First-principles data

Q: What does LDA give for CoNi7 (space group Fm-3m) (-1% biaxial strain in the (001) plane)?
A: The volume per atom is 10 Å^3/atom.

Q: What does HSE06 give for rhombohedral Mo4 V9 (space group #166)?
A: The DOS within ~0.4 eV of EF is 0.581 states/eV per atom.

Task: estimate the rSCAN result for trigonal F6 Mn1 Pb1 Zn1 (space group #149).
Answer: theoretical band gap 2.7 eV

Q: What does PBEsol give for NbTa3Co7Cu (space group P3m1) (+4.5% shear strain between [1-100] and [0001])?
A: The DOS within ~0.4 eV of EF is 1.334 states/eV per atom, the spin polarization around the Fermi energy is -7.38 %, the largest local spin magnetic moment μ_spin is 0.737 μ_B, the strain energy is 5.296 meV per atom and the stress in shear is 3.058 GPa.

Task: estimate the LDA result for tetragonal Ge2 Pd1 Zr1 (space group #129).
Answer: DOS within ~0.2 eV of EF 0.577 states/eV per atom

Q: What does optB88-vdW give for tetragonal Al5 Ti1 W2 (space group #123) (+1% strain along [110], no Poisson relaxation)?
A: The theoretical band gap is 0.0 eV.

Task: estimate the r²SCAN result for triclinic Ag1 Au5 Sb4 Sn4 (space group #2) (at p = 2 GPa).
Answer: unit-cell parameter a 6.762 angstrom, b lattice parameter 6.766 angstrom, lattice parameter c 8.436 angstrom, ρ 10.22 g/cm3, average nearest-neighbor distance 2.737 angstrom and minimum first-shell coordination distance d_min of Sb 2.698 angstrom

Task: estimate the r²SCAN result for CsRbAgAs (space group P21/m).
Answer: formation energy per atom -0.5 eV per atom